Computed values

Pt2TiS3Se3 (#156), (0001) biaxial strain, ε = -4.5% by TM → density of states within about 0.2 eV of the Fermi level 0.099 states/eV per atom
BiN2F5 (#71), +3.6% shear, axes [010] and [100] by DFT (LDA) → calculated smallest direct gap 2.573 eV